DFT results

Formula	Space group	Functional	Adsorption energy of CO by a learned potential, which relaxed the structure [eV]	Adsorption energy of CH3 by a learned potential, which relaxed the structure [eV]	Adsorption energy of CO less that of CH3 by a learned potential, which relaxed the structure [eV]
Rh3Cd2Ge(100)	Cmmm, #65	learned potential, on a structure that it relaxed and DFT didn't	-1.58	1.00	-2.58